Crystal	Symmetry	Method	Modulus of elasticity in shear [GPa]	Young's modulus (Y) [GPa]	measured
galena (lead sulfide)	-	r²SCAN	32	81	shear modulus = 33 GPa (cubic, polycrystal, 293 K), Young's modulus = 70.2 GPa (300 K, ultrasonic pulse-echo)
Li2Cu2ZrSe4	C2/m	r²SCAN	20	52	-
trigonal K₃FeAs₂O₆	P3̄m1, #164	r2SCAN+U	35	87	-
Zr5Sn3S	P63/mcm	r²SCAN	76	188	-
hexagonal Nd₅Ru₁₉P₁₂	P6̄2m, #189	r²SCAN	96	252	-
orthorhombic Sr₂Pb₂CuFeO₆	Pnc2, #30	r2SCAN+U	35	92	-
monoclinic Ti₅Te₈	C2/m, #12	r²SCAN	33	80	-
Cu2NiTeO6	Ibca	r2SCAN+U+rVV10	64	172	-
cubic Zr₂MoIn	Fm3̄m, #225	r²SCAN	36	100	-
orthorhombic YCoAl₂	Cmcm, #63	r²SCAN	52	132	-
tetragonal HgBeS₂	I4̄2d, #122	r²SCAN	35	91	-
orthorhombic CaLa₃Pt₂	Pmc2₁, #26	r²SCAN	15	41	-
triclinic scandium thiophosphate (ScPS₄)	P1̄, #2	r2SCAN+rVV10	15	37	-
monoclinic Sr₃Al₂As₄	C2/c, #15	r2SCAN+rVV10	31	77	-
Li2Zn(CO3)2	R-3	r2SCAN+rVV10	28	74	-
triclinic KC₃O₅N₄H	P1̄, #2	r²SCAN	8	22	-
cubic Laves phase GdNi₂	-	r²SCAN	49	131	-
tetragonal CoBe₃	I4/mmm, #139	r²SCAN	110	269	-
tetragonal LaCr₂Si₂C	P4/mmm, #123	PBEsol	124.1	297	-
orthorhombic Mn₂PdB	Cmcm, #63	PBEsol	87	229	-
α-NaVO₂	-	r²SCAN	85	208	-
Ba2CaTeO6	Fm-3m	r²SCAN	72	179	-
orthorhombic Al₄SiC₄	Pnma, #62	r2SCAN+rVV10	135	324	-
SbTeBr	P3m1	r2SCAN+rVV10	14	35	-
tetragonal ZnInAsSe	P4̄m2, #115	r2SCAN+rVV10	27	70	-
orthorhombic Ta₆Mo₅Fe	Immm, #71	r²SCAN	91	241	-
tetragonal Hf₄MoC₄	I4/m, #87	r²SCAN	155	377	-
monoclinic Y₃ONS₂	C2/m, #12	r²SCAN	52	131	-
orthorhombic ordered Hf₀.₇₅Ti₀.₂₅C	Cmmm, #65	r²SCAN	192	456	-
gamma-lithium boron nitride	-	r²SCAN	45	113	-
orthorhombic Ba₃FeSbO₇	Cmcm, #63	r2SCAN+U	59	153	-
trirutile Ta₂VO₆	-	r2SCAN+U	93	243	-